{"compound": "hexagonal Ge2Sb2Te5", "system": "under biaxial strain of -1.6% in the (0001) plane", "method": "rVV10", "strain normal to the (0001) plane [%]": 1.612}
{"compound": "MoN", "space_group": "P-6m2", "system": "on the lattice of TaN", "method": "DFT (LDA)", "density of states at the Fermi level [states/eV per atom]": 0.586, "mean Fermi velocity [10⁵ m/s]": 5.934}